First-principles data

Mg₂Pb (magnesium plumbide) (No. 62) by r2SCAN -> Fermi-level DOS projected onto Pb 6s orbitals (per eV per Pb atom) 0.013, Fermi-level DOS projected onto Pb 6p orbitals (per eV per Pb atom) 0.40
Hf₂Zn₂Al (No. 127) by r2SCAN -> Fermi-level DOS projected onto Hf 5d orbitals (per eV per Hf atom) 0.83, Fermi-level DOS projected onto Zn 3d orbitals (per eV per Zn atom) 0.018, Fermi-level DOS projected onto Al 3p orbitals (per eV per Al atom) 0.17